compound, space group, functional, calculated optical absorption onset relative to Eg [eV], lowest photon energy with direct absorption coefficient α_dir ≥ 10 μm⁻¹ [eV], direct absorption coefficient at 589 nm [per μm], maximum theoretical PV efficiency for a 0.5-micrometer-thick absorber (direct absorption only) [%]
Co₃NbO₈, "P1, no. 1", r2SCAN+U shifted to the HSE06 gap, 0.06, 2.64, 0.00, 15.6